Calculated properties

| Compound | System | Functional | Remark | Overall barrier including desorption (largest rise from any state to a later one) [eV] |
|---|---|---|---|---|
| Ru(101̄0) at a terrace loading of 1.1 F/nm² | etch step *RuF4 + *F → RuF5(g) (the Ru is an adatom, and takes F from the terrace), 0.92 nm² cell | r2SCAN+rVV10 | not checked against measurements; other bonds change too; r2SCAN+rVV10's magnetism here may be an artefact; the open-shell product is less sure | 6.52 |